With r²SCAN+rVV10, we obtain for a neutral Ca vacancy in CaCoSi (P4/nmm) (Ca-rich) a formation energy of 2.6 eV.

Calculations on a neutral Te vacancy defect in alpha-gallium germanium telluride (Te-rich) with r²SCAN+rVV10 yield a formation energy of 2.7 eV.

Calculations on a neutral O vacancy in Tb2BiO2 (I4/mmm) (O-rich) with r²SCAN yield a formation energy of 6.5 eV.

With r²SCAN+rVV10, we obtain for a neutral Te vacancy in Te4O9 (R-3) (site 18f at 0.02 0.28 0.58, Te-rich) a formation energy of 6.3 eV.